Calculated properties

Yb2CuGe4O12 (P-1), at 300 K / DFT (r2SCAN) / κph ∥ a: 3.9 W/mK / lattice thermal conductivity along the b axis: 4.2 W/mK / κph ∥ c: 4.0 W/mK
NaY(BH4)4 (Cmcm), hole carriers / r2SCAN+SOC / thermoelectric power (TEP) at 900 K with doping of 1e+18 per cubic centimetre: 821 μV/K / thermoelectric power (TEP) at 900 K with doping of 1e+19 per cubic centimetre: 622 μV/K / thermoelectric power (TEP) at 900 K with doping of 1e+20 per cubic centimetre: 424 μV/K / thermoelectric power (TEP) at 900 K with doping of 1e+21 per cubic centimetre: 224 μV/K
CrSiTe3 (R-3), absolute temperature 600 K / r2SCAN+rVV10 / a-axis κph within one 100 nm crystallite: 4.8 W/mK / intragranular κ_lat along the b axis (grain size 100 nm): 4.8 W/mK / c-axis κph within one 100 nm crystallite: 0.51 W/mK
W3MoS8 (P-6m2) / r2SCAN+rVV10 and r2SCAN / elastic constant C11: 250 GPa / elastic constant C12: 59.9 GPa / elastic constant C13: 10.1 GPa / elastic constant C33: 49.0 GPa / elastic constant C44: 15.8 GPa
BaCaMgSb2 (Cmc2_1), absolute temperature 300 K / r2SCAN+rVV10 / frequency ω at which the normalized cumulative κL reaches 50%: 42 cm^-1 / frequency ω at which the normalized cumulative κL reaches 90%: 94 cm^-1
BiCdSe2I (C2/m), hole carriers / HSE06+SOC / peak τ-scaled power factor σS²/τ at 300 K: 20 ×10¹⁰ W/(m K² s) / peak τ-scaled power factor σS²/τ at 600 K: 44 ×10¹⁰ W/(m K² s) / peak τ-scaled power factor σS²/τ at 900 K: 59 ×10¹⁰ W/(m K² s)
Sr2ZnAsP (Cmc2_1) / HSE06+SOC / σaa/τ at zero doping and T = 900 K: 0.00099 ×10¹⁸ per Ω m s / conductivity-to-relaxation-time ratio (undoped, b direction, 900 K): 0.00031 ×10¹⁸ per Ω m s / intrinsic σ/τ along c at 900 K: 0.00049 ×10¹⁸ per Ω m s
InAlSeS2 (Cmc21) / r2SCAN and r2SCAN+rVV10 (remark: signs depend on the cell's orientation) / ionic contribution to the clamped EO tensor element r23: -1.89 pm/V / ionic contribution to the clamped EO tensor element r33: -0.37 pm/V / ionic contribution to the clamped EO tensor element r13: -0.32 pm/V / ionic contribution to the clamped EO tensor element r42: 0.04 pm/V / ionic contribution to the clamped EO tensor element r51: 0.92 pm/V
Zn2Si2AsP3 (C2) / r2SCAN+SOC / intrinsic conductivity per unit relaxation time (σ/τ) along the best-conducting principal axis at T = 900 K: 0.0011 ×10¹⁸ per Ω m s / undoped electrical conductivity over relaxation time along the second principal axis at 900 K: 0.00093 ×10¹⁸ per Ω m s / undoped electrical conductivity normalised by relaxation time τ (third principal axis, 900 K): 0.00089 ×10¹⁸ per Ω m s
W3MoSe4S4 (P-6m2) / r2SCAN+rVV10 and r2SCAN (remark: signs depend on the cell's orientation) / piezo constant e22: -0.04 C m⁻²
CuAl3P2Se2 (P-4m2) / DFT (r2SCAN) / specific heat (300 K): 0.480 J/g·K
Ga4V2O9 (P-3c1) / r2SCAN+U / maximum phonon frequency: 707 cm^-1 / average phonon frequency ⟨ω⟩: 376 cm^-1 / Debye temperature from the mean phonon frequency: 721 K / maximum phonon gap width Δω_max: 0 cm^-1 / zero-point vibrational energy: 69.9 meV per atom / specific isochoric heat capacity cv at T = 298 K: 0.536 J/g·K
Cu3NbTe3Se (R3m) / HSE06+SOC / σaa/τ at zero doping and T = 900 K: 0.0014 ×10¹⁸ per Ω m s / intrinsic σ/τ along c at 900 K: 0.0011 ×10¹⁸ per Ω m s
rutile MnF2 (P42/mnm) / r2SCAN+U and HSE06 / highest longitudinal-optic (LO) polar mode frequency: 495 cm^-1
TlBSe3 (Cc) / DFT (r2SCAN) / elastic constant C46: -3.0 GPa
Ba2Y3Si2O8F5 (Pba2), electrons in the conduction band / r2SCAN+SOC / thermoelectric power (TEP) at 900 K with doping of 1e+18 per cubic centimetre: -563 μV/K / thermoelectric power (TEP) at 900 K with doping of 1e+19 per cubic centimetre: -366 μV/K / thermoelectric power (TEP) at 900 K with doping of 1e+20 per cubic centimetre: -177 μV/K / thermoelectric power (TEP) at 900 K with doping of 1e+21 per cubic centimetre: -31 μV/K